Simulation summary

Within HSE06 (relaxed in HSE06), N_O in amorphous In-Ga-Zn-O (In:Ga:Zn = 1:4:1) (O site originally coordinated by two Zn (1.96, 1.98 Å), one Ga (2.02 Å) and one In (2.17 Å)) (remark: a learned potential made the glass; not checked against measurements, and a related check on crystals missed; the RPA puts such levels lower in energy; one site in one model; includes a lasting rearrangement of the glass) is found to have a transition level (+1/-1) below E_c of 1.00 eV.

Within binary-encounter-Bethe (BEB) theory on Hartree-Fock orbitals with an ωB97M-V threshold, gaseous SnMe3(OSiH3) (name: trimethyl(siloxo)tin) (remark: not checked against measurements) is found to have a total cross section for ionization by electron impact at 70 eV of 17.6 Å², a total cross section for ionization by electron impact at 100 eV of 17.0 Å², a total cross section for ionization by electron impact at 200 eV of 13.3 Å², a total cross section for ionization by electron impact at 500 eV of 7.69 Å² and a total cross section for ionization by electron impact at 1000 eV of 4.63 Å².